DFT results

Fe$_{2}$PtNi(11$\bar{2}$0) slab (R$\bar{3}$m, No. 166), 7.8 Å slab / GGA-PBEsol / mean distance to the nearest neighbour 2.436 Å / distance between the film's outermost nuclei 6.729 Å / shortest distance between two atoms 2.337 Å
Nb$_{2}$CP(11$\bar{2}$0) slab (P6$_{3}$/mmc, No. 194), 8.2 Å slab / r²SCAN / mean distance to the nearest neighbour 2.240 Å / distance between the film's outermost nuclei 7.056 Å / shortest distance between two atoms 2.112 Å
CoGeTe(001) slab (Pbca, No. 61), 5.5 Å slab / HSE / mean distance to the nearest neighbour 2.351 Å / distance between the film's outermost nuclei 3.928 Å / shortest distance between two atoms 2.277 Å
CrPd$_{3}$Cu$_{3}$, thin (0001)-oriented layer, thickness ≈ 11 Å, indices referred to the ordered cell, V substituted for the outermost Cr / GGA-PBEsol / mean distance to the nearest neighbour 2.527 Å / height between the outermost atoms 8.797 Å / distance from a replaced site to the nearest atom of the rest of the film 2.489 Å
Ga3Al2As2Sb3 (I-4m2), (100) surface, 6.3 Å film / HSE / mean distance to the nearest neighbour 2.540 Å / shortest distance between two atoms 2.448 Å
KTlSe$_{2}$(100) slab (I4/mcm, No. 140), 12.0 Å slab / HSE / mean distance to the nearest neighbour 2.867 Å / distance between the film's outermost nuclei 11.06 Å / shortest distance between two atoms 2.662 Å
Sc2Mn2Ga2C (C2/m), (010) surface, 4.9 Å film / r²SCAN / mean distance to the nearest neighbour 2.169 Å / distance between the film's outermost nuclei 3.974 Å / shortest distance between two atoms 1.853 Å
HfPd$_{4}$Zn$_{5}$(110) slab (P4/mmm, No. 123), 8.7 Å slab / r²SCAN / mean distance to the nearest neighbour 2.603 Å / distance between the film's outermost nuclei 6.722 Å / shortest distance between two atoms 2.534 Å
InGa$_{4}$As$_{4}$Sb(100) slab (Imm2, No. 44), 6.2 Å slab / HSE / mean distance to the nearest neighbour 2.503 Å / distance between the film's outermost nuclei 4.834 Å / shortest distance between two atoms 2.453 Å
BiSO$_{3}$F(100) slab (P2$_{1}$/m, No. 11), 9.1 Å slab / GGA-PBEsol / mean distance to the nearest neighbour 1.712 Å / distance between the film's outermost nuclei 8.072 Å / shortest distance between two atoms 1.520 Å
Y$_{3}$RhGa$_{3}$Sn$_{2}$(10$\bar{1}$0) slab (P$\bar{6}$2m, No. 189), 6.2 Å slab / r²SCAN / mean distance to the nearest neighbour 2.756 Å / distance between the film's outermost nuclei 4.707 Å / shortest distance between two atoms 2.665 Å
VMo$_{4}$Ge$_{3}$(101) slab (I4/mcm, No. 140), 8.7 Å slab / r²SCAN / mean distance to the nearest neighbour 2.550 Å / distance between the film's outermost nuclei 7.384 Å / shortest distance between two atoms 2.425 Å
Mo$_{3}$RuCo$_{2}$Si$_{3}$(11$\bar{2}$0) slab (P3m1, No. 156), 7.9 Å slab / r²SCAN / mean distance to the nearest neighbour 2.318 Å / distance between the film's outermost nuclei 6.064 Å / shortest distance between two atoms 2.246 Å
CrGe$_{2}$(001) slab (Pnma, No. 62), 12.3 Å slab / GGA-PBEsol / mean distance to the nearest neighbour 2.482 Å / distance between the film's outermost nuclei 10.70 Å / shortest distance between two atoms 2.441 Å
SrTiO$_{3}$ (strontium titanate) (P2$_{1}$/m, No. 11), (100) surface plane, 16.1 Å slab / r²SCAN / mean distance to the nearest neighbour 1.950 Å / distance between the film's outermost nuclei 14.91 Å / shortest distance between two atoms 1.720 Å
Sc4CNO2 (I4/mmm), (100) surface, 4.5 Å film / r²SCAN / mean distance to the nearest neighbour 2.160 Å / distance between the film's outermost nuclei 2.357 Å / shortest distance between two atoms 2.135 Å